Formula	Symmetry	Case	Theory	Remark	Result
otherwise unpassivated Ge(001)-(2×1)	-	reaction SiH2CH3* → SiH(CH3)* + H* (decomposition of an adsorbed fragment; the group's H moves to a surface Ge atom that is bonded to its site, and its Si atom bonds to a surface Ge atom that is bonded to its site) at neighbouring atoms of two dimers in one row (Ge-SiH2CH3 and Ge-H), 2.56 nm² cell	RPBE//r²SCAN+rVV10	not checked against measurements; a state with two lone dangling bonds may have a lower, spin-polarized form; the reference surface relaxed to a lower form	energy of the products relative to the reactants 0.51 eV
one Ru adatom on strained Au(111) (εxx = εyy = +3%)	-	-	RPBE	not checked against measurements; the adatom is metastable, as it's lower once it enters or rearranges the surface	lowest-barrier direction's hop activation energy 0.076 eV
a-Si₂N₂O (1.7 NH₂ nm⁻², 3.4 OH nm⁻², 3.4 NH nm⁻²)	-	etch step (*NH)2(*O)SiF + HF(g) → (*NH)2SiF2 + *OH (HF breaking the Si-O back bond, with a neighbouring group of the surface as the proton's relay), at the Si that starts bonded to F at 1.59, O at 1.64, N at 1.69 and N at 1.71 Å, whose 1.64 Å bond breaks, 1.18 nm² cell	r²SCAN+rVV10	not checked against measurements; its edge-sharing tetrahedra may be unusually reactive; one patch of a glass that a learned potential made; one site of one small amorphous model; the surface is metastable, as it has a lower form	reaction energy from separated reactants to product -0.76 eV
amorphous indium gallium zinc oxide with an atomic ratio of In:Ga:Zn = 2:3:1	-	Ga atom (bonded to 4 O; 2.51 Å from the defect) at interstitial H (charge -1; as H on metal; nearest metals Ga at 1.7 Å, Zn at 1.7 Å, Ga at 2.5 Å, In at 3.5 Å and In at 3.6 Å)	r²SCAN	not checked against measurements; a learned potential made the glass; usually not the lowest form at this charge; includes a lasting rearrangement of the glass; without the cell's charged background, about 0.2 eV higher per unit of positive charge; with the core hole its sign may differ	Ga 1s binding energy shift without final-state effects, relative to the Ga average in the defect-free film 0.03 eV; initial-state chemical shift of the Ga 1s XPS binding energy from the same atom's defect-free value 0.02 eV
HfSiO4	I41/amd	vanadium (V, which isn't a vacancy) on Hf's site, charge 0, spin 1/2, about D2d symmetry, nucleus: Hf with 8 O at 2.11 to 2.27 Å, 3.58 Å from the atom with the most spin, mean of 4 alike	HSE06	hardly checked against measurements for such a metal; the isotropic part lacks core polarization	¹⁷⁷Hf HFC principal value Aii (lowest in magnitude) 0.99 MHz; ¹⁷⁷Hf A-tensor eigenvalue of intermediate magnitude 1.33 MHz; ¹⁷⁷Hf principal hyperfine coupling constant (largest in magnitude) 1.59 MHz
reaction of Ta(CH₃)₃Cl₂ with CH₃CH₂OH to form Ta(CH₃CH₂O)(CH₃)₃Cl and HCl in the gas phase	-	-	ωB97X-D3(BJ)	-	distance between the newly bonded Ta and O atoms in the first product 1.85 Å; Mayer bond order between the newly bonded Ta and O atoms in the first product 1.21; Hirshfeld atomic charge of tantalum in product 1 0.71 e; length of the new hydrogen–chlorine bond in the second reaction product 1.28 Å; MBO of the newly formed H–Cl bond in product 2 0.99
diamond (C)	-	defect pair of a carbon vacancy and substitutional nitrogen, charge 0, spin 1/2, about Cs symmetry, nucleus: C with 4 C at 1.54 to 1.56 Å, 2.43 Å from the atom with the most spin, mean of 2 alike	HSE06	may be spin-contaminated	smallest-magnitude principal value of the ¹³C hyperfine tensor 27.0 MHz; middle principal component of the carbon-13 HFC tensor (ordered by magnitude) 27.2 MHz; A(¹³C) principal value (largest in magnitude) 41.3 MHz; core spin-polarisation contribution to the ¹³C Fermi contact term -4.41 MHz
amorphous indium gallium zinc oxide with an atomic ratio of In:Ga:Zn = 1:3:2	-	O atom (bonded to 1 In and 2 Ga; 3.36 Å from the defect) at an O vacancy with one H 3.8 Å away (charge -1; as H on metal; the missing O was bonded to 3 Ga; the metals nearest to the vacant site are Ga at 1.4 Å, In at 2.1 Å, Zn at 2.4 Å, Ga at 3.3 Å and Ga at 3.4 Å)	LAK on r²SCAN geometries	such values missed their lab check; a learned potential made the glass; metals trap two of the electrons, and in HSE06 such forms are almost never as stable as charge +1	¹⁷O quadrupole coupling C_Q (eQV_zz/h) 5.10 MHz
an extra In atom in amorphous La2O3	-	charge +1, mean over cells	r²SCAN	not checked against measurements; a learned potential made the glass; a lower path may be missing; the glass settles at the lowest site, which raises the barrier	activation barrier for moving 10 Å from the ground-state site 3.43 eV
amorphous In-Ga-O with In:Ga = 3:1	-	In atom (bonded to 6 O; 3.62 Å from the defect) at an O vacancy with one H 3.6 Å away (charge -1; as H on metal; the missing O was bonded to 3 In and 1 Ga; the metals nearest to the vacant site are Ga at 1.3 Å, In at 1.7 Å, In at 2.6 Å, In at 2.6 Å and In at 3.7 Å)	r²SCAN	not checked against measurements; a learned potential made the glass; metals trap two of the electrons, and in HSE06 such forms are almost never as stable as charge +1; without the cell's charged background, about 0.2 eV higher per unit of positive charge; with the core hole its sign may differ	In 1s binding energy shift without final-state effects, relative to the In average in the defect-free film -0.17 eV; initial-state chemical shift of the In 1s XPS binding energy from the same atom's defect-free value 0.01 eV
rock-salt PbSe	-	platinum dopant on a lead site	r²SCAN+rVV10	-	platinum Bader net charge at a total defect charge of +2 0.29 e; platinum Bader net charge at a total defect charge of 0 0.10 e
Si-O bond breaking by H₃PO₄(aq) in SiO₂ modeled as a Si(OH)₃-OSiH₃ cluster	-	1 further explicit water, etchant at 1 mol/L, associative path	ωB97M-V/C-PCM//B3LYP-D4	this method missed its lab check; the change with temperature is unreliable	log10 of the Eyring rate constant per bond (s⁻¹) at 80 °C and 1 M etchant -0.2; log10 of the Eyring rate constant per bond (s⁻¹) at 160 °C and 1 M etchant 0.2
SiO2 on the polar faces of Al0.25Ga0.75N	-	N atom (bonded to 1 Al at 1.93 Å, 1 Si at 1.97 Å and 3 Ga at 1.97 to 2.31 Å; bonded to the added Si; 3.6 Å into the Al0.25Ga0.75N from the interface at the metal face (0001) of Al0.25Ga0.75N) at a Ga dangling bond (backed by three N) with Si in place of the Ga (charge +2; 1.6 Å into the Al0.25Ga0.75N from the interface at the metal face (0001) of Al0.25Ga0.75N) in a stack	PBEsol ΔSCF on HSE06 geometries	atoms' shifts narrowly missed their lab check; one small model of the interface	N 1s core-level shift relative to the mean binding energy inside defect-free Al₀.₂₅Ga₀.₇₅N 1.38 eV; initial-state (IS) core-level shift ΔEIS of N 1s, with the mean binding energy inside the defect-free Al₀.₂₅Ga₀.₇₅N taken as zero 1.42 eV; screening contribution to the N 1s core-level shift, referenced to the average inside the Al₀.₂₅Ga₀.₇₅N without the defect -0.04 eV
monoclinic P21/c Hf₀.₅Zr₀.₅O₂ co-doped with Al (6.25%) and P (6.25%) on the cation sublattice	-	stress-free, one quasi-random Hf14Zr14Al2P2O64 cell	r²SCAN	not checked against measurements; a more distorted form of the stress-free monoclinic phase is lower	total energy relative to the ferroelectric orthorhombic phase (Pca21) -60.2 meV per formula unit
one B atom on freestanding h-BN monolayer with a 6-atom vacancy cluster (one hexagon)	-	-	r²SCAN+rVV10	r2SCAN+rVV10 missed the one such barrier measured; the atom falls into the opening, which then holds it; leaving the opening costs more; changing places with one of the sheet's atoms may be far easier	energy barrier for passing through the sheet from the landing site 0.00 eV
aqueous conversion of [Al(C2H4NO2)(H2O)4]²⁺ (octahedral, singlet, ligand bound by 1 amine N and 1 carboxyl O) to [Al(C2H5NO2)(OH)(H2O)3]²⁺ (trigonal bipyramidal, singlet, ligand bound by 1 carboxyl O, protonated at amine N)	-	balanced by liquid water; ligand, in any protonation state: glycinate	r²SCAN-D4/SMD//B3LYP-D4 with no outer waters	not checked against measurements	standard Gibbs energy change (ΔG°, 25 °C) 16.0 kJ mol⁻¹